Calculated properties

According to DFT (r2SCAN), the (110) facet of tetragonal Y$_{2}$NiZn (space group P4/mmm) (film thickness 4.8 Å) has a surface energy σ of 1.11 J/m2.
At the HISS level, an Au-on-Nb substitution (Au$_\text{Nb}$) in cubic Laves phase NbCr$_{2}$ (substituted fraction x = 1/8) shows a DOS within ~0.4 eV of E$_{F}$ of 0.520 states/eV per atom.
At the PET-OMAD-S (machine-learned potential) level, a neutral S monovacancy (V$_\text{S}$) in rhombohedral Pd$_{3}$Tl$_{2}$S$_{2}$ (space group R-3m) (pure-element reservoirs, 28-atom supercell) shows a ΔE$_{f}$ of 2.00 eV.
At the hybrid DFT (HSE06) level, a (101) film of La3Ta2N6 (about 12 Å thick, with V for the outermost Ta) shows a DOS within ~0.2 eV of E$_{F}$ of 0.159 states/eV per atom.
According to DFT (r2SCAN), Ir substituting for Co (next to 6 Co) in TiTa3Co7Cu (space group P3m1) (1 in 21) (remark: doubtful) has a substitution energy of -0.74 eV.
At the DFT-PBEsol level, the (010) surface of NiSbAs (space group Pmn21) (9.8 Å film) shows a DOS within ~0.2 eV of E$_{F}$ of 0.322 states/eV per atom.
According to DFT-PBEsol, a Sc-on-Po substitution (Sc$_\text{Po}$) in trigonal PoSbBr (space group P3m1) (substituted fraction x = 1/9) has a total magnetization of the cell of 1 μ_B and a largest local spin magnetic moment μ$_{spin}$ of 0.221 μ_B.
According to r2SCAN+SOC, a neutral Ti monovacancy (V$_\text{Ti}$) in monoclinic TiTa$_{2}$Nb$_{6}$ (space group C2/m) (pure-element reservoirs, 36-atom supercell) (remark: doubtful: it includes the strain energy of another functional's geometry) has a ΔE$_{f}$ of 2.98 eV.